Calculations on Ca2RhIr3Ga4 (space group P-4m2) with r2SCAN yield a distance between the nearest iridium and gallium atoms of 2.47 Å, a distance between the nearest rhodium and gallium atoms of 2.47 Å and a distance between the nearest calcium and rhodium atoms of 3.21 Å. Calculations on MgTiNiPt (space group F-43m) with r2SCAN yield a mean atomic volume of 14.6 Å3/atom. Calculations on MoNi4Ru (space group Cmcm) with r2SCAN yield an average QTAIM charge of Mo of 0.83 e, an average QTAIM charge of Ni of -0.16 e and an average QTAIM charge of Ru of -0.21 e. Calculations on EuB5O7F3 (space group Cmc21) with r2SCAN yield a local magnetic moment on Eu of 6.77 Bohr magnetons. Calculations on Tl2F5 (space group C2/c) with r2SCAN yield a DOS at EF of 0.17 per eV per atom. Calculations on FeIr (space group Cm) with r2SCAN yield an enthalpy of formation of -0.09 eV atom⁻¹. With r2SCAN, we obtain for CaGa3Al4 (space group P4/mmm) an elastic tensor component C11 of 102 GPa, an elastic tensor component C12 of 35.6 GPa, an elastic tensor component C13 of 52.1 GPa, an elastic tensor component C33 of 120 GPa, an elastic tensor component C44 of 44.1 GPa and an elastic tensor component C66 of 30.3 GPa. With r2SCAN, we obtain for ErMoO4Cl (space group C2/m) an elastic tensor component C11 of 161 GPa, an elastic tensor component C12 of 46.4 GPa, an elastic tensor component C13 of 70.9 GPa, an elastic tensor component C22 of 169 GPa, an elastic tensor component C23 of 29.1 GPa and an elastic tensor component C33 of 132 GPa. With r2SCAN, we obtain for ScTi2NiIr2Al3 (space group Amm2) an imaginary part of the interband dielectric function at 0.5 eV of 34, an imaginary part of the interband dielectric function at 0.75 eV of 22, an imaginary part of the interband dielectric function at 1 eV of 31, an imaginary part of the interband dielectric function at 1.25 eV of 43, an imaginary part of the interband dielectric function at 1.5 eV of 42 and an imaginary part of the interband dielectric function at 2 eV of 24. Calculations on CuMo6Se6 (space group C2/m) with r2SCAN+rVV10 yield a mean atomic volume of 20.9 Å3/atom. Calculations on HfZrTiZn (space group P4mm) with r2SCAN yield an average QTAIM charge of Hf of -0.12 e, an average QTAIM charge of Zr of 0.54 e, an average QTAIM charge of Ti of 0.72 e and an average QTAIM charge of Zn of -1.14 e. Calculations on NASICON-type TlTi2(PO4)3 with r2SCAN yield a conduction-band density-of-states effective mass of 17 m0, a conduction band effective density of states Nc at 300 K of 1.8e+21 per cm³, a splitting between the lowest and second-lowest conduction bands of 0.00 eV, a hole effective mass mp* of 2.4 m0, a hole density-of-states effective mass of 2.2 m0 and a NV (300 K) of 7.9e+19 per cm³.